DFT results

formula	space group	case	functional	remark	result	measured
K2NaMgH5	P4/nmm	-	r²SCAN	-	atomic volume 16.4 Å³ per atom	-
(001)-oriented Bi1 Ni2 Pb1 Y2 surface	P-4m2, tetragonal	-	r²SCAN	on the Ni side of (001), nearest to Ni	r2SCAN dissociative adsorption energy of CH4 (adjacent fragments) -0.45 eV	-
In5 Po2 Th3	I4/mmm, tetragonal	-	r²SCAN	-	magnetic moment per atom 0.00 μB/atom	-
(111)-oriented antifluorite K2PtCl6 surface	-	-	r2SCAN+rVV10	-	surface energy σ 0.18 J/m²	-
WS2, doped with 10^19 cm⁻³ Nb, grown at 900 °C with anion share 0	-	-	VASP (PBEsol)	-	log₁₀(p/cm⁻³) 18.40; chemical potential excess over saturation -0.615 eV	-
Mg1 O3 Se1	Pnma, orthorhombic	-	r²SCAN	-	formation enthalpy -1.75 eV/atom	Mg1 O3 Se1 (phase not stated): formation enthalpy -899.75 kJ/mol (298 K)
body-centered cubic V	-	-	r²SCAN	-	calculated density 6.38 g/cc; energy above the lowest-energy combination of other phases 0 meV per atom; cohesive energy 4.67 eV/atom; N(EF) 1.67 per eV per atom	density 6.09 g/cm³ (bcc, 293 K), cohesive energy 5.33 eV per atom (sublimation energy)
BP (2H polytype, 9 µm layer, dopant conc. 2E+15 cm⁻³)	-	-	PBE electron-phonon scattering with PBE bands corrected to HSE06, in an energy-diffusion equation	-	electron drift velocity at breakdown 1.05 10⁷ cm/s	-
(001)-oriented Ac1 Ag2 Ba1 surface	P2_1/m, monoclinic	-	r²SCAN	-	work function 2.42 eV	-
(010)-oriented Al1 Na1 S5 Zn3 surface	Cmc2_1, orthorhombic	-	r2SCAN+rVV10	-	surface energy σ 0.35 J/m²	-
(01-12)-oriented As2 Sb1 Y3 surface	P-3m1, trigonal	-	r2SCAN+rVV10	-	work function 4.05 eV	-
Cr1 O6 W1	P2_1, monoclinic	-	r2SCAN+rVV10	-	calculated density 5.42 g/cc; energy above the lowest-energy combination of other phases 63 meV per atom; cohesive energy 5.61 eV/atom	-
YRu	Pm-3m	(110) surface	PBE	-	work function 3.73 eV	-
PbO2	P-3m1	-	HSE06	-	theoretical energy band gap 1.35 eV	PbO2 (β, P42/mnm): optical gap 1.7 eV
LuNiSn	Pnma	-	r²SCAN	-	formation enthalpy -0.66 eV/atom	-
B2 PtAl	-	-	PBE	-	atomic volume 14.8 Å³ per atom	-